Simulation summary

According to r2SCAN+rVV10, the etch step (*Ge)SiCl3 + Cl(g) → *Ge• + SiCl4(g) (Cl• breaking the last Si-Ge back bond, from the Si side; once the site has reacted with 2 Cl2) on Si0.5Ge0.5(100)-(2×1), with one Cl on each dimer atom (at a site where one Si atom starts bonded to Cl at 2.07, Cl at 2.07, Cl at 2.09, Cl at 2.68, Ge at 2.55 Å, 1.22 nm² cell) (remark: includes the strain of a crowded layer; one random arrangement of the alloy; other bonds change too; without the halogen atom's spin-orbit coupling) has a zero-point correction to the reaction energy (from the separated reactants to the separated products) of 0.02 eV.